At the r2SCAN+rVV10 with dielectric-dependent hybrid r2SCAN band edges level, a film of ZnSnP2(101) (I-42d) on CdSnP2(101) (I-42d), lattice match 3 (remark: not checked against measurements) shows a valence band discontinuity ΔEv (positive if higher in ZnSnP2) of 0.06 eV and a conduction band discontinuity ΔEc (positive if higher in ZnSnP2) of 0.55 eV.

According to r2SCAN+rVV10 with HSE06 band edges, a film of AlAs(100) (F-43m) on CdSe(110) (F-43m) has a valence band discontinuity ΔEv (positive if higher in AlAs) of 0.34 eV and a conduction band discontinuity ΔEc (positive if higher in AlAs) of 0.93 eV.

At the r2SCAN+rVV10 with HSE06 band edges level, a film of Ge(100) (Fd-3m) on Bi2TeO5(100) (Aem2) shows a valence band discontinuity ΔEv (positive if higher in Ge) of 3.15 eV and a conduction band discontinuity ΔEc (positive if higher in Ge) of 0.73 eV.

At the r2SCAN+rVV10 with HSE06 band edges level, a film of AgAlTe2(110) (I-42d) on Bi2O2S(021) (Pnnm) shows a valence band discontinuity ΔEv (positive if higher in AgAlTe2) of 0.98 eV.

At the r2SCAN+rVV10 with HSE06 band edges level, a film of AgScO2(01-12) (R-3m) on Ca2GeO4(101) (Pnma) shows a valence band discontinuity ΔEv (positive if higher in AgScO2) of 0.65 eV and a conduction band discontinuity ΔEc (positive if higher in AgScO2) of -1.28 eV.

According to r2SCAN+rVV10 with HSE06 band edges, a film of CaS(100) (Fm-3m) on InAs(100) (F-43m) has a valence band discontinuity ΔEv (positive if higher in CaS) of -1.42 eV and a conduction band discontinuity ΔEc (positive if higher in CaS) of 1.68 eV.

At the r2SCAN+rVV10 with HSE06 band edges level, a film of Cu2ZnSiTe4(001) (I-42m) on CaNb2O4(100) (Pbcm) shows a valence band discontinuity ΔEv (positive if higher in Cu2ZnSiTe4) of -0.03 eV and a conduction band discontinuity ΔEc (positive if higher in Cu2ZnSiTe4) of -1.24 eV.

At the r2SCAN+rVV10 with HSE06 band edges level, a film of KSmS2(10-11) (R-3m) on CaCO3(10-14) (R-3c) (remark: 4f levels left out) shows a valence band discontinuity ΔEv (positive if higher in KSmS2) of 1.91 eV and a conduction band discontinuity ΔEc (positive if higher in KSmS2) of -2.13 eV.

According to r2SCAN+rVV10 with dielectric-dependent hybrid r2SCAN band edges, a film of GaSb(100) (F-43m) on CuI(100) (F-43m), lattice match 2 (remark: not checked against measurements) has a valence band discontinuity ΔEv (positive if higher in GaSb) of 0.59 eV and a conduction band discontinuity ΔEc (positive if higher in GaSb) of -1.77 eV.

According to r2SCAN+rVV10, I-42d CdSnAs2(110) on F-43m CdSe(110) (remark: not checked against measurements) has a valence band discontinuity ΔEv (positive if higher in CdSnAs2) of 0.70 eV and a conduction band discontinuity ΔEc (positive if higher in CdSnAs2) of -0.21 eV.

According to DFT-HSE06, a film of AgInS2(110) (I-42d) on AgGaSe2(110) (I-42d), lattice match 3 (remark: this method missed its lab check) has a valence band discontinuity ΔEv (positive if higher in AgInS2) of -0.46 eV and a conduction band discontinuity ΔEc (positive if higher in AgInS2) of -0.40 eV.

According to r2SCAN+rVV10 with HSE06 band edges, a film of As2Se3(010) (P21/c) on CdS(110) (F-43m) has a valence band discontinuity ΔEv (positive if higher in As2Se3) of 0.53 eV and a conduction band discontinuity ΔEc (positive if higher in As2Se3) of 0.39 eV.

At the r2SCAN+rVV10 with HSE06 band edges level, a film of RuAl2(101) (Fddd) on CaBr2(100) (Pnnm) shows a valence band discontinuity ΔEv (positive if higher in RuAl2) of 3.28 eV and a conduction band discontinuity ΔEc (positive if higher in RuAl2) of -2.01 eV.

At the r2SCAN+rVV10 with HSE06 band edges level, a film of In2O3(100) (Ia-3) on Si2CN4(100) (Aea2) shows a valence band discontinuity ΔEv (positive if higher in In2O3) of -0.39 eV and a conduction band discontinuity ΔEc (positive if higher in In2O3) of -3.55 eV.

At the r2SCAN+rVV10 with HSE06 band edges level, a film of WSe2(0001) (P63/mmc) on KMgH3(100) (Pm-3m) shows a valence band discontinuity ΔEv (positive if higher in WSe2) of -0.29 eV and a conduction band discontinuity ΔEc (positive if higher in WSe2) of -2.49 eV.

At the r2SCAN+rVV10 with HSE06 band edges level, a film of CuI(100) (F-43m) on CuInTe2(001) (I-42d), lattice match 3 (remark: not checked against measurements) shows a valence band discontinuity ΔEv (positive if higher in CuI) of -0.14 eV and a conduction band discontinuity ΔEc (positive if higher in CuI) of 1.58 eV.

According to r2SCAN+rVV10 with HSE06 band edges, a film of GaSb(110) (F-43m) on SrZrO3(110) (Pm-3m) has a valence band discontinuity ΔEv (positive if higher in GaSb) of 3.91 eV and a conduction band discontinuity ΔEc (positive if higher in GaSb) of -0.33 eV.

At the r2SCAN+rVV10 with HSE06 band edges level, a film of SiGe(110) (F-43m) on ScVO4(101) (I41/amd) shows a valence band discontinuity ΔEv (positive if higher in SiGe) of 3.98 eV and a conduction band discontinuity ΔEc (positive if higher in SiGe) of 0.85 eV.

At the r2SCAN+rVV10 with HSE06 band edges level, Pnnm CaBr2(010) on P-3m1 BaMg2As2(10-11) shows a valence band discontinuity ΔEv (positive if higher in CaBr2) of -2.64 eV and a conduction band discontinuity ΔEc (positive if higher in CaBr2) of 1.67 eV.

At the r2SCAN+rVV10 with HSE06 band edges level, a film of MgPdF6(01-12) (R-3) on SiS2(100) (Ibam) shows a valence band discontinuity ΔEv (positive if higher in MgPdF6) of -3.10 eV and a conduction band discontinuity ΔEc (positive if higher in MgPdF6) of -2.74 eV.

According to r2SCAN+rVV10 with HSE06 band edges, a film of LiAlGe(110) (F-43m) on Cu2O(110) (Pn-3m) has a valence band discontinuity ΔEv (positive if higher in LiAlGe) of 0.98 eV and a conduction band discontinuity ΔEc (positive if higher in LiAlGe) of -0.65 eV.

At the DFT-HSE06 level, a film of ZnSe(110) (F-43m) on AlInAs2(112) (P-4m2) [zincblende (110)], lattice match 2 (remark: not checked against measurements) shows a valence band discontinuity ΔEv (positive if higher in ZnSe) of -0.86 eV and a conduction band discontinuity ΔEc (positive if higher in ZnSe) of 0.07 eV.

At the r2SCAN+rVV10 with HSE06 band edges level, a film of CuAlO2(10-10) (P63/mmc) on BaTiO3(100) (Amm2) shows a valence band discontinuity ΔEv (positive if higher in CuAlO2) of 1.86 eV and a conduction band discontinuity ΔEc (positive if higher in CuAlO2) of 1.85 eV.

According to r2SCAN+rVV10 with HSE06 band edges, I-42d CdSnAs2(101) on C2/m Al2O3(100) has a valence band discontinuity ΔEv (positive if higher in CdSnAs2) of 2.92 eV and a conduction band discontinuity ΔEc (positive if higher in CdSnAs2) of -3.53 eV.